PBE0-D3(BJ)//ωB97X-D3(BJ) run on gas-phase dissociative ionization e⁻ + Ta(NtBu)Br → TaBr⁺ + NtBu + 2 e⁻ (remark: not checked against measurements; a ground state's spin is unsure) finished: thermochemical threshold at 0 K = 13.19 eV